Relaxed structures from a DFT study of an ordered monolayer of the sulfonic acid C4H10O3S (R-SO3H → RSO3* + ½ H2, R = butyl) on bare Pt(111)

They can include metastable forms, forms that only their symmetry keeps from distorting, and reference structures, such as a clean host or a free molecule. Many lattices were held, and may come from another functional. Learned potentials proposed many of the starting structures, and made any amorphous part.

A slab (4 C, 9 H, 3 O, 12 Pt and 1 S atoms), relaxed in rev-vdW-DF2 with the first 6 atoms held:
29
Lattice="-4.1634 2.4037 0 0 -4.8075 0 0 0 36" pbc="T T F"
Pt 0 -3.205 1
Pt -1.388 -0.801 1
Pt -2.776 1.603 1
Pt -2.776 -1.603 3.266
Pt 0 -1.603 3.266
Pt -1.388 0.801 3.266
Pt -1.39 -2.05 5.567
Pt -4.146 -2.048 5.577
Pt -2.796 0.354 5.577
Pt -2.793 -2.238 7.915
Pt -4.138 0.166 7.907
Pt -1.385 0.162 7.888
O -2.625 -2.317 10.104
O -0.147 -2.313 10.067
O -1.383 -0.239 10.643
S -1.38 -1.7 10.654
H -1.392 -3.372 12.25
C -1.334 -2.276 12.344
H -3.358 0.281 12.48
H -2.257 -1.898 12.814
C -0.076 -1.823 13.074
H -0.057 -0.719 13.127
H -0.024 -3.522 14.407
C -0.004 -2.419 14.482
H -2.007 0.139 14.716
H -0.909 -2.138 15.05
C -2.926 0.42 15.254
H -2.908 1.514 15.39
H -2.888 -0.041 16.253

A slab (4 C, 9 H, 3 O, 12 Pt and 1 S atoms), relaxed in rev-vdW-DF2 with the first 6 atoms held:
29
Lattice="-4.1634 2.4037 0 0 -4.8075 0 0 0 36" pbc="T T F"
Pt 0 -3.205 1
Pt -1.388 -0.801 1
Pt -2.776 1.603 1
Pt -2.776 -1.603 3.266
Pt 0 -1.603 3.266
Pt -1.388 0.801 3.266
Pt -4.153 -1.925 5.571
Pt -1.392 -1.928 5.601
Pt -2.787 0.473 5.572
Pt -2.749 -2.023 7.924
Pt -4.155 0.392 7.911
Pt -1.387 0.386 7.9
O -2.836 -2.169 10.117
O -4.076 0.482 10.077
O -1.088 0.187 10.655
S -3.988 1.859 10.664
H -2.53 1.035 12.256
C -3.508 1.532 12.352
H -0.545 -2.65 12.504
H -3.372 -2.286 12.82
C -0.365 -1.73 13.089
H -1.331 -1.194 13.135
H -3.084 -0.2 14.441
C -4.054 0.328 14.502
H -1.089 -3.878 14.743
H -3.856 1.259 15.063
C -0.89 -2.932 15.272
H -1.855 -2.41 15.386
H -0.522 -3.179 16.28

A slab (4 C, 9 H, 3 O, 12 Pt and 1 S atoms), relaxed in rev-vdW-DF2 with the first 6 atoms held:
29
Lattice="-4.1634 2.4037 0 0 -4.8075 0 0 0 36" pbc="T T F"
Pt 0 -3.205 1
Pt -1.388 -0.801 1
Pt -2.776 1.603 1
Pt -2.776 -1.603 3.266
Pt 0 -1.603 3.266
Pt -1.388 0.801 3.266
Pt -3.854 -2.559 5.576
Pt -1.099 -2.592 5.578
Pt -2.478 -0.17 5.565
Pt -1.935 -3.658 7.916
Pt -3.344 -1.292 7.905
Pt -0.561 -1.272 7.887
O -3.329 -1.115 10.068
O -2.093 1.033 10.101
O -0.916 -1.08 10.647
S -2.182 -0.353 10.655
H -3.622 0.506 12.246
C -2.703 -0.095 12.342
H -3.647 -2.021 12.49
H -1.912 0.515 12.809
H -2 -1.976 13.138
C -2.945 -1.406 13.08
H -0.278 -2.989 14.405
C -3.498 -1.157 14.486
H -0.284 -0.7 14.731
H -2.801 -0.512 15.049
C -3.747 -2.443 15.267
H -2.81 -3.006 15.414
H -0.008 -4.64 16.262

A slab (8 C, 18 H, 6 O, 28 Pt and 2 S atoms), relaxed in rev-vdW-DF2 with the first 14 atoms held:
62
Lattice="-9.7146 -2.4037 0 0 -4.8075 0 0 0 36" pbc="T T F"
Pt -6.939 -5.609 1
Pt -4.163 -5.609 1
Pt -8.327 -3.205 1
Pt -5.551 -3.205 1
Pt -2.776 -3.205 1
Pt 0 -3.205 1
Pt -1.388 -0.801 1
Pt -8.327 -6.41 3.266
Pt -6.939 -4.006 3.266
Pt -4.163 -4.006 3.266
Pt -1.388 -4.006 3.266
Pt -5.551 -1.603 3.266
Pt -2.776 -1.603 3.266
Pt 0 -1.603 3.266
Pt -5.84 -4.972 5.526
Pt -8.62 -4.957 5.582
Pt -3.06 -4.988 5.57
Pt -4.437 -2.608 5.557
Pt -1.67 -2.565 5.592
Pt -7.244 -2.526 5.565
Pt -0.281 -0.17 5.607
Pt -7.691 -6.066 7.92
Pt -9.094 -3.669 7.943
Pt -0.813 -3.696 7.913
Pt -6.325 -3.649 7.855
Pt -3.63 -3.638 7.917
Pt -2.193 -1.297 7.914
Pt -4.959 -1.238 7.866
O -7.656 -5.922 10.079
O -8.945 -3.788 10.123
O -1.006 -3.767 10.125
O -3.494 -3.765 10.181
O -2.268 -1.099 10.163
H -6.267 -3.26 10.377
S -2.239 -4.474 10.57
S -8.058 -4.718 10.892
C -6.524 -3.862 11.271
H -5.769 -4.659 11.368
H -4.935 -1.756 12.051
O -8.649 -5.114 12.156
C -2.213 -4.456 12.349
H -7.412 -2.24 12.389
C -6.639 -3.011 12.529
H -0.951 -1.399 12.506
H -3.178 -4.908 12.637
H -2.224 -3.386 12.618
H -0.1 -4.667 12.667
C -5.31 -2.354 12.905
C -1.023 -0.391 12.943
H -4.553 -3.139 13.073
H -6.979 -3.648 13.363
H -6.204 -5.518 14.029
C -5.446 -1.498 14.164
H -4.495 -5.821 14.44
C -1.15 -0.482 14.467
H -9.396 -4.487 14.672
H -2.043 -1.082 14.726
H -1.324 -4.281 14.887
H -8.743 -2.859 14.949
H -5.762 -2.114 15.022
C -9.622 -3.502 15.112
H -0.04 -1.223 16.197

A slab (8 C, 18 H, 6 O, 28 Pt and 2 S atoms), relaxed in rev-vdW-DF2 with the first 14 atoms held:
62
Lattice="-9.7146 -2.4037 0 0 -4.8075 0 0 0 36" pbc="T T F"
Pt -6.939 -5.609 1
Pt -4.163 -5.609 1
Pt -8.327 -3.205 1
Pt -5.551 -3.205 1
Pt -2.776 -3.205 1
Pt 0 -3.205 1
Pt -1.388 -0.801 1
Pt -8.327 -6.41 3.266
Pt -6.939 -4.006 3.266
Pt -4.163 -4.006 3.266
Pt -1.388 -4.006 3.266
Pt -5.551 -1.603 3.266
Pt -2.776 -1.603 3.266
Pt 0 -1.603 3.266
Pt -8.214 -4.887 5.538
Pt -5.431 -4.862 5.536
Pt -2.669 -4.896 5.547
Pt -6.826 -2.483 5.523
Pt -1.268 -2.456 5.535
Pt -9.608 -2.454 5.586
Pt -4.059 -2.47 5.604
Pt -6.603 -5.83 7.818
Pt -7.938 -3.418 7.848
Pt -2.417 -3.412 7.811
Pt -9.338 -5.835 7.897
Pt -5.192 -3.435 7.907
Pt -3.815 -1.018 7.899
Pt -1.004 -1.018 7.874
O -9.41 -5.652 10.047
O -3.794 -5.6 10.03
O -1.053 -1.152 9.999
O -5.391 -3.677 10.074
S -9.705 -4.341 10.734
S -4.605 -4.668 10.891
H -6.519 -6.038 10.971
O -8.518 -3.569 11.045
C -5.768 -5.744 11.726
H -1.718 -3.015 11.847
O -3.785 -4.012 11.895
H -5.16 -1.825 11.968
C -0.847 -2.447 12.212
H -1.844 -0.553 12.492
H -7.008 -4.259 12.684
H -0.156 -3.139 12.721
H -7.984 -6.579 13.023
C -6.387 -5.121 12.972
C -1.267 -1.274 13.093
H -0.371 -0.751 13.476
H -5.584 -4.753 13.635
C -7.238 -6.152 13.719
H -3.002 -2.307 13.847
H -6.598 -2.193 14.025
C -2.13 -1.768 14.259
H -3.189 -4.703 14.586
H -8.557 -4.696 14.675
C -7.924 -5.557 14.948
H -1.562 -2.507 14.852
C -2.602 -5.436 15.161
H -8.563 -6.298 15.455
H -1.748 -4.904 15.611
H -7.182 -5.2 15.681
H -3.231 -1.006 15.983

A slab (8 C, 18 H, 6 O, 28 Pt and 2 S atoms), relaxed in rev-vdW-DF2 with the first 14 atoms held:
62
Lattice="-9.7146 -2.4037 0 0 -4.8075 0 0 0 36" pbc="T T F"
Pt -6.939 -5.609 1
Pt -4.163 -5.609 1
Pt -8.327 -3.205 1
Pt -5.551 -3.205 1
Pt -2.776 -3.205 1
Pt 0 -3.205 1
Pt -1.388 -0.801 1
Pt -8.327 -6.41 3.266
Pt -6.939 -4.006 3.266
Pt -4.163 -4.006 3.266
Pt -1.388 -4.006 3.266
Pt -5.551 -1.603 3.266
Pt -2.776 -1.603 3.266
Pt 0 -1.603 3.266
Pt -8.301 -4.413 5.549
Pt -1.412 -2.011 5.543
Pt -9.711 -6.818 5.582
Pt -5.539 -4.406 5.592
Pt -2.774 -4.409 5.575
Pt -6.939 -2.002 5.576
Pt -4.178 -2.005 5.591
Pt -6.975 -4.561 7.912
Pt -4.196 -4.567 7.922
Pt -1.363 -4.57 7.908
Pt -8.367 -2.16 7.918
Pt -5.537 -2.162 7.922
Pt -2.761 -2.162 7.888
Pt -0.004 -2.175 7.856
O -2.696 -2.059 10.095
O -1.449 -4.723 10.205
O -7.003 -4.415 10.197
O -8.224 -2.259 10.218
O -5.737 -2.277 10.216
O -3.93 -4.717 10.259
S -2.69 -5.452 10.574
S -6.985 -2.983 10.599
H -1.327 -2.552 12.149
C -2.621 -0.836 12.344
C -6.998 -3.011 12.387
H -5.721 -4.744 12.491
H -7.953 -3.497 12.647
H -3.564 -1.346 12.603
H -0.487 -1.052 12.551
H -4.874 -3.219 12.729
H -7.043 -1.955 12.7
H -2.639 -4.627 12.768
C -1.395 -1.641 12.771
C -5.805 -3.757 12.98
H -0.185 -3.787 14.056
C -1.452 -2.02 14.252
H -2.392 -2.569 14.448
C -5.953 -3.917 14.497
H -9.032 -4.724 14.558
H -4.685 -5.68 14.718
H -6.894 -4.455 14.711
C -0.26 -2.877 14.676
H -1.499 -1.109 14.876
H -3.836 -4.143 14.991
H -6.06 -2.921 14.966
C -4.792 -4.669 15.146
H -0.336 -3.185 15.731
H -4.94 -4.779 16.231

A slab (4 C, 9 H, 3 O, 16 Pt and 1 S atoms), relaxed in rev-vdW-DF2 with the first 8 atoms held:
33
Lattice="-5.5512 0 0 0 -4.8075 0 0 0 36" pbc="T T F"
Pt -2.776 -3.205 1
Pt 0 -3.205 1
Pt -4.163 -0.801 1
Pt -1.388 -0.801 1
Pt -4.163 -4.006 3.266
Pt -1.388 -4.006 3.266
Pt -2.776 -1.603 3.266
Pt 0 -1.603 3.266
Pt -1.386 -2.456 5.539
Pt -5.529 -0.04 5.527
Pt -4.14 -2.417 5.58
Pt -2.77 -0.028 5.551
Pt -5.526 -3.294 7.819
Pt -1.328 -0.895 7.81
Pt -2.72 -3.306 7.891
Pt -4.128 -0.901 7.905
O -2.884 -3.342 10.013
O -4.164 -0.688 10.049
H -1.483 -1.122 10.537
S -3.341 -4.518 10.854
C -1.831 -0.51 11.391
H -1.115 -4.49 11.534
O -4.076 -4.069 12.013
H -0.213 -2.471 12.309
H -2.736 -2.141 12.496
C -2.015 -1.326 12.666
C -0.666 -1.884 13.125
H -5.523 -1.045 13.311
H -2.446 -0.68 13.45
H -1.487 -3.585 14.22
C -0.789 -2.747 14.379
H -5.364 -3.171 14.662
H -1.167 -2.16 15.232

A slab (4 C, 9 H, 3 O, 16 Pt and 1 S atoms), relaxed in rev-vdW-DF2 with the first 8 atoms held:
33
Lattice="-5.5512 0 0 0 -4.8075 0 0 0 36" pbc="T T F"
Pt -2.776 -3.205 1
Pt 0 -3.205 1
Pt -4.163 -0.801 1
Pt -1.388 -0.801 1
Pt -4.163 -4.006 3.266
Pt -1.388 -4.006 3.266
Pt -2.776 -1.603 3.266
Pt 0 -1.603 3.266
Pt -5.531 -4.391 5.56
Pt -2.792 -4.389 5.565
Pt -4.16 -1.982 5.584
Pt -1.399 -1.984 5.592
Pt -1.382 -4.552 7.876
Pt -4.171 -4.529 7.91
Pt -2.746 -2.139 7.941
Pt -0.023 -2.132 7.93
O -4.131 -4.446 10.092
O -2.876 -2.302 10.19
O -5.348 -2.322 10.482
S -4.084 -3.051 10.644
H -2.447 -0.158 11.916
H -1.656 -3.466 12.419
C -3.813 -3.356 12.382
C -2.515 -4.126 12.631
H -4.699 -3.933 12.692
H -3.837 -2.372 12.878
H -0.968 -1.377 13.581
C -2.456 -4.664 14.065
H -3.318 -0.529 14.232
H -0.296 -4.729 14.355
C -1.156 -0.61 14.352
H -2.575 -3.836 14.788
H -1.183 -1.107 15.334

A slab (4 C, 9 H, 3 O, 16 Pt and 1 S atoms), relaxed in rev-vdW-DF2 with the first 8 atoms held:
33
Lattice="2.7756 4.8075 0 -2.7756 4.8075 0 0 0 36" pbc="T T F"
Pt 0 1.603 1
Pt -1.388 4.006 1
Pt 1.388 4.006 1
Pt 0 6.41 1
Pt 0 3.205 3.266
Pt -1.388 5.609 3.266
Pt 1.388 5.609 3.266
Pt 0 8.012 3.266
Pt -0.017 0.307 5.552
Pt -1.369 2.743 5.569
Pt 1.365 2.714 5.565
Pt 0.025 5.145 5.572
Pt 0.001 2.434 7.928
Pt -1.393 4.831 7.861
Pt 1.373 4.867 7.932
Pt -0.013 7.252 7.875
O 0.063 2.209 10.078
O 1.457 4.923 10.102
S 1.876 6.159 10.861
O 0.761 6.912 11.402
H -1.927 4.853 11.682
C 0.109 0.694 12.181
H 1.353 2.439 12.338
H 2.204 4.864 12.77
C 0.768 1.792 13.011
H -0.004 2.414 13.498
H -0.377 5.301 13.565
C -1.076 5.995 14.067
H 0.361 7.623 14.11
H -1.663 5.389 14.782
C -0.28 7.066 14.812
H -0.95 7.788 15.309
H 0.367 6.624 15.586
